Computed values

Crystal, System, Functional, Remark, Relative enthalpy at 298 K (vs. separated reactants) [kJ mol⁻¹]
reactant-side complex of the gas-phase abstraction Sb(N(CH3)2)3 + OH = Sb(CH3NCH2)(N(CH3)2)2 + H2O, spin doublet, ωB97M-V//ωB97X-D3(BJ), not checked against measurements, -152.3
product complex of the gas-phase ligand exchange MoO2F2 + Al(N(CH3)2)3 → MoO2(N(CH3)2)F + Al(N(CH3)2)2F, singlet spin state, ωB97M-V//ωB97X-D3(BJ), not checked against measurements, -265.8